First-principles data

hexagonal FeSn(0001) contact to trigonal CaI2(0001) by r2SCAN+rVV10 with HSE06 band edges (remark: this method failed a lab check: a barrier's change between two metals on one substrate) → n-type Schottky barrier height 1.82 eV, p-type Schottky barrier height 2.46 eV
P-3m1 HfS2(0001) on P-3m1 SnS2(0001), fit 2 by r2SCAN+rVV10 with HSE06 band edges → valence band offset ΔE_v (positive if lower in SnS2) 0.486 eV, conduction band offset ΔE_c (positive if lower in SnS2) 0.0489 eV
cubic CsBr(110)/rhombohedral Cs2O(0001) heterojunction by r2SCAN+rVV10 with HSE06 band edges → valence band offset ΔE_v (positive if lower in Cs2O) -3.89 eV, conduction band offset ΔE_c (positive if lower in Cs2O) -0.589 eV
γ-Li3PO4(100) deposited on orthorhombic AgCu2PS4(110) by r2SCAN+rVV10 → interface separation energy 0.336 J/m2, smallest cross-interface atomic separation 2.55 angstrom, interfacial dipole -0.245 eV
P-3m1 Co2AlSi2(11-20) on Fm-3m CaO(100) by r2SCAN+rVV10 with HSE06 band edges (remark: this method failed a lab check: a barrier's change between two metals on one substrate) → n-type Schottky barrier height 2.77 eV, p-type Schottky barrier height 2.54 eV
orthorhombic SrHfO3(001) deposited on orthorhombic Sr2Nb2O7(010) by r2SCAN+rVV10 → interface separation energy 1.13 J/m2, smallest cross-interface atomic separation 2.42 angstrom, interfacial dipole -0.0539 eV
tetragonal RbAlF4(100) deposited on monoclinic V2O5(001) by r2SCAN+rVV10 → interface separation energy 0.161 J/m2, smallest cross-interface atomic separation 2.92 angstrom, interfacial dipole -0.184 eV
Li2SrHfO4 (I-42m, No. 121), (101) facet by DFT-r2SCAN → surface formation energy 0.95 J/m2